Task: estimate the HSE06@PBE result for a nanosheet of I₂LaTe₂ (using the HfTe₂I₂ cell parameters).
Answer: electron affinity χ 4.75 eV

Q: What does HSE06 give for a nanosheet of SeTeW (uniaxial strain εyy = +1%, y in-plane and ⊥ shortest lattice vector)?
A: The electron affinity χ is 3.23 eV.

Task: estimate the rev-vdW-DF2 result for a nanosheet of GeInSbSe₄.
Answer: electron affinity χ 5.09 eV

Q: What does LDA give for a nanosheet of GeSe?
A: The electron affinity χ is 3.61 eV.

Task: estimate the PBE result for a sheet of BiSbSe3.
Answer: electron affinity χ 5.06 eV

Q: What does LDA give for a nanosheet of Cl₆CoCr (+4% uniaxial strain along the shortest lattice vector, other dimensions fixed)?
A: The electron affinity χ is 5.53 eV.

Q: What does HSE06 give for a sheet of InS (+1.6% uniaxial strain in its plane, at right angles to a shortest lattice vector, other dimensions held)?
A: The electron affinity χ is 4.39 eV.

Q: What does PBEsol give for a nanosheet of ordered BiSbSe₀.₅Te₂.₅?
A: The electron affinity χ is 4.50 eV.

Task: estimate the PBEsol result for a nanosheet of MoTe₂ (ΔL/L0 = +4.5% along the in-plane direction orthogonal to a shortest lattice vector, other dimensions clamped).
Answer: electron affinity χ 3.96 eV

Task: estimate the HSE06 result for a nanosheet of HfSSe (+1.6% uniaxial strain along the shortest lattice vector, other dimensions fixed).
Answer: electron affinity χ 4.80 eV

Q: What does HSEsol give for a sheet of CrS2?
A: The electron affinity χ is 4.94 eV.

Q: What does HSE06 give for a nanosheet of Bi₃SSb₃Se₂Te₆ (uniaxial strain εyy = +4.5%, y in-plane and ⊥ shortest lattice vector) (remark: doubtful)?
A: The electron affinity χ is 5.10 eV.

Q: What does r2SCAN give for a nanosheet of Se₆SnTiZr (biaxial in-plane strain ε = -1.2%)?
A: The electron affinity χ is 5.45 eV.

Q: What does r2SCAN give for a nanosheet of Bi₂Te₃ (biaxial in-plane strain ε = +1%)?
A: The electron affinity χ is 4.41 eV.

Q: What does PBE give for a nanosheet of ordered Sb₂Se₁.₅Te₁.₅ (remark: doubtful)?
A: The electron affinity χ is 4.41 eV.

Task: estimate the TPSS result for a nanosheet of ordered W₀.₅Mo₀.₅S₂ (biaxial in-plane strain ε = +0.75%).
Answer: electron affinity χ 4.28 eV

Q: What does LDA give for a nanosheet of GeSSe (biaxial in-plane strain ε = +1.5%) (remark: doubtful)?
A: The electron affinity χ is 6.04 eV.

Q: What does PBE give for a sheet of PtSSe (remark: doubtful)?
A: The electron affinity χ is 4.85 eV.

Q: What does LDA give for a nanosheet of BiSbSe₂Te (biaxial in-plane strain ε = +2%)?
A: The electron affinity χ is 5.10 eV.

Q: What does SCAN give for a nanosheet of Cl₃Cr (using the CrBr₃ cell parameters)?
A: The electron affinity χ is 5.03 eV.

Q: What does PBEsol give for a nanosheet of SSb₂SeTe (remark: doubtful)?
A: The electron affinity χ is 4.91 eV.

Task: estimate the PBEsol result for a nanosheet of ordered GeSe₀.₂₅S₁.₇₅ (remark: doubtful).
Answer: electron affinity χ 5.68 eV

Q: What does optB88-vdW give for a nanosheet of O₂Pb?
A: The electron affinity χ is 7.45 eV.

Q: What does LDA give for a nanosheet of MoSe₂ (uniaxial strain εyy = -2.4%, y in-plane and ⊥ shortest lattice vector)?
A: The electron affinity χ is 3.76 eV.

Task: estimate the HSE06@PBE result for a nanosheet of SeSn (biaxial in-plane strain ε = +1.5%).
Answer: electron affinity χ 3.39 eV

Q: What does PBEsol give for a nanosheet of ordered Bi₂Se₀.₅Te₂.₅ (uniaxial strain εyy = +2.4%, y in-plane and ⊥ shortest lattice vector)?
A: The electron affinity χ is 4.73 eV.

Q: What does HSEsol give for a nanosheet of Hf₂S₆Zr (biaxial in-plane strain ε = +1.5%)?
A: The electron affinity χ is 4.97 eV.

Task: estimate the HSE06 result for a sheet of GeBi2Te4 (+1% uniaxial strain along a shortest lattice vector).
Answer: electron affinity χ 4.13 eV

Q: What does PBEsol give for a nanosheet of S₂W?
A: The electron affinity χ is 3.80 eV.

Q: What does PBEsol give for a sheet of BiSbS3 (+1.5% uniaxial strain in its plane, at right angles to a shortest lattice vector) (remark: doubtful)?
A: The electron affinity χ is 5.36 eV.

Task: estimate the r2SCAN result for a nanosheet of ordered Hf₀.₇₅Ti₀.₂₅S₂ (biaxial in-plane strain ε = -1%).
Answer: electron affinity χ 5.62 eV

Task: estimate the r2SCAN result for a nanosheet of ordered MoS₀.₅Se₁.₅ (remark: doubtful).
Answer: electron affinity χ 3.91 eV